r2SCAN+rVV10 predicts that the reaction HfCp(NMe2)3 → Hf(C5H5)(NMe2)2* + NMe2* (HfCp(NMe2)3 = (cyclopentadienyl)tris(dimethylamido)hafnium) on bare Cu(100) (1.01 nm² cell) (remark: crowded by its periodic images) has a d_TS(Hf–N) of the bond cleaved in the reaction of 2.85 Å and a minimum possible magnitude of the transition state's imaginary frequency of 126 1/cm.

transition-state theory on HSE06-D3(BJ)//r2SCAN+rVV10 gives the reaction [C4H10O3P]* + Mo(PhEt)2 → [C4H10O3P]Mo(PhEt)* + PhEt (Mo(PhEt)2 = bis(ethylbenzene)molybdenum) at a full inhibitor layer of butylphosphonic acid (bound by BuPO3H2 + OH* → PC4H10O3* + H2O; 3.4 per nm²), less one molecule per cell, on amorphous SiO2 surface bearing 4.1 OH groups per nm² (1.45 nm² cell, gas at 10 Pa) (remark: not checked against measurements; no saddle was found; one patch of a glass that a learned potential made; the products lie above the transition state; the slab has a lower form; with estimated vibrations) a log10 of the reactive sticking coefficient at 250 °C of -24.1.

transition-state theory on r2SCAN+rVV10 predicts that the reaction CoCp2 → C10H9Co* + H* (by C-H scission; CoCp2 = bis(cyclopentadienyl)cobalt) on bare W(110) surface (1.13 nm² cell, gas at 10 Pa) (remark: this method missed its lab check on sticking probabilities; the adsorbed molecule has a nearly broken bond) has a log10 of the net rate per site in s⁻¹ at 150 °C, ignoring competing reactions of 4.3, a log10 of the net rate per site in s⁻¹ at 250 °C, ignoring competing reactions of 4.2, a log10 of the net rate per site in s⁻¹ at 350 °C, ignoring competing reactions of 4.2 and a log10 of the net rate per site in s⁻¹ at 450 °C, ignoring competing reactions of 4.2.

transition-state theory on rev-vdW-DF2//r2SCAN+rVV10 predicts that the reaction Ru(tmm)(CO)3 → Ru(tmm)(CO)2* + CO* (Ru(tmm)(CO)3 = tricarbonyl(trimethylenemethane)ruthenium) on Mo(110), with half a layer of O in threefold hollows (2×1) (1.12 nm² cell, gas at 10 Pa) (remark: this method missed its lab check on sticking probabilities; a lower, reacted state exists; the product can fall back, so it assumes a further step that takes 1 s) has a log10 of the net rate per site in s⁻¹ at 150 °C, ignoring competing reactions of -4.9, a log10 of the net rate per site in s⁻¹ at 250 °C, ignoring competing reactions of -6.9, a log10 of the net rate per site in s⁻¹ at 350 °C, ignoring competing reactions of -8.2 and a log10 of the net rate per site in s⁻¹ at 450 °C, ignoring competing reactions of -9.2.

transition-state theory on optB88-vdW//r2SCAN+rVV10 predicts that the reaction [C6H6N]* + HfCp2Me2 → Me* + [C6H6N]Hf(C5H5)2Me* (HfCp2Me2 = bis(cyclopentadienyl)dimethylhafnium) at a full inhibitor layer of aniline (bound by aniline → C6H6N* + ½ H2; 1.9 per nm²) on bare Ru(0001) (1.57 nm² cell, gas at 10 Pa) (remark: not checked against measurements; from a constrained structure, not a true saddle; the product can fall back, so it assumes a further step that takes 1 s; with estimated vibrations) has a log10 of the net rate per site in s⁻¹ at 150 °C, ignoring competing reactions of 3.4, a log10 of the net rate per site in s⁻¹ at 250 °C, ignoring competing reactions of 0.0 and a log10 of the net rate per site in s⁻¹ at 350 °C, ignoring competing reactions of -2.3.

transition-state theory on optB88-vdW//r2SCAN+rVV10 predicts that MoCl5 adsorbed on a full inhibitor layer of ethanol (bound by EtOH + OH* → C2H5O* + H2O; 3.4 per nm²) on amorphous WO3 with 4.1 × 10¹⁴ OH/cm² (model of W native oxide) (1.46 nm² cell, gas at 10 Pa) (remark: not checked against measurements; one patch of a glass that a learned potential made; with estimated vibrations) has a log10(equilibrium coverage) of the molecularly adsorbed species at 400 °C, as a fraction of sites and with reactions neglected of -5.4.

transition-state theory on rev-vdW-DF2//r2SCAN+rVV10 gives the reaction Ru(tmm)(CO)3 → Ru(tmm)(CO)2* + CO (Ru(tmm)(CO)3 = tricarbonyl(trimethylenemethane)ruthenium) at a full inhibitor layer of aniline (bound by aniline + OH* → C6H6N* + H2O; 3.6 per nm²) on native cobalt oxide, modelled as wurtzite CoO(0001) with 5.7 bridging OH/nm² (1.40 nm² cell, gas at 10 Pa) (remark: not checked against measurements; from a constrained structure, not a true saddle; this method nearly closes the oxide's gap; with estimated vibrations) a log10 of the net rate per site in s⁻¹ at 150 °C, ignoring competing reactions of -24.0, a log10 of the net rate per site in s⁻¹ at 250 °C, ignoring competing reactions of -19.5 and a log10 of the net rate per site in s⁻¹ at 350 °C, ignoring competing reactions of -16.4.

transition-state theory on optB88-vdW//r2SCAN+rVV10 gives the reaction C4H7O2* → C3H7* + CO2 at a full inhibitor layer of butanoic acid (bound by nPrCOOH → C4H7O2* + ½ H2; 5.6 per nm²) on pristine TiN(100) (1.78 nm² cell) (remark: r2SCAN+rVV10 missed its lab check on layers' densities and losses; a higher saddle may lie on the way; with estimated vibrations) a forward activation energy from the Arrhenius equation at 250 °C of 3.00 eV, a common logarithm of the forward-reaction rate coefficient in s⁻¹ at 250 °C of -15.6 and a log10(k_−1/s⁻¹) for the reverse step at 250 °C of 6.6.

transition-state theory on optB88-vdW//r2SCAN+rVV10 predicts that MoCl5 adsorbed on a full inhibitor layer of pyridine (bound by pyridine → C5H4N* + ½ H2; 5.2 per nm²), less one molecule per cell, on pristine cubic TaN(100), distorted (1.54 nm² cell, gas at 10 Pa) (remark: not checked against measurements; each molecule is taken to wait as the bound ion; its electronic state is in doubt; the adsorbed precursor is ionized, so this holds only at about one per cell; the ideal slab's distortion is peculiar to this cell; with estimated vibrations) has a log10(equilibrium coverage) of the molecularly adsorbed species at 400 °C, as a fraction of sites and with reactions neglected of 0.0.

transition-state theory on HSE06-D3(BJ)//r2SCAN+rVV10 gives the reaction Cl* + Hf(MeCp)2Me(OMe) → Me* + Hf(MeCp)2Cl(OMe) (Hf(MeCp)2Me(OMe) = methoxo(methyl)bis(methylcyclopentadienyl)hafnium) on chlorinated (-111) surface of monoclinic HfO2 with terminal and bridging Cl coverages of 2.3 and 6.9 nm⁻², respectively (1.31 nm² cell, gas at 10 Pa) (remark: not checked against measurements; includes the strain of a crowded layer) an activation energy from the local Arrhenius slope for gaseous product desorption at 250 °C of 0.76 eV and a log10(k_des/s⁻¹) of the gaseous product at 250 °C of 10.7.

transition-state theory on HSE06-D3(BJ)//r2SCAN+rVV10 gives the reaction O-H* + HfCl4 → O-HfCl3* + HCl on hydroxylated hexagonal La2O3(0001) (10.0 OH/nm²) (1.20 nm² cell, gas at 10 Pa) (remark: r2SCAN+rVV10 missed its lab check on sticking probabilities; a higher saddle may lie on the way; includes a rearrangement of the surface; other bonds change too; the saddle may be that of another motion; the slab has a lower form; the surface has many forms, and lower ones may exist) a decadic logarithm of the rate coefficient in s⁻¹ for reaction out of the adsorbed state at 250 °C of 0.7.

transition-state theory on r2SCAN+rVV10 predicts that the reaction O-H* + MoCl5 → O-MoCl4* + HCl on amorphous Si2N2O with 1.7 NH2, 3.4 OH and 3.4 NH per nm² (1.18 nm² cell, gas at 10 Pa) (remark: this method missed its lab check on sticking probabilities; includes a surface proton's move; its edge-sharing tetrahedra may be unusually reactive; one patch of a glass that a learned potential made; the products lie above the transition state; the saddle may be that of another motion; the slab has a lower form) has an Arrhenius activation energy for reaction from the adsorbed state (250 °C) of 0.55 eV, a base-10 logarithm of the Arrhenius A factor for reaction from the adsorbed precursor state in s⁻¹ at 250 °C of 14.2 and a decadic logarithm of the rate coefficient in s⁻¹ for reaction out of the adsorbed state at 250 °C of 8.9.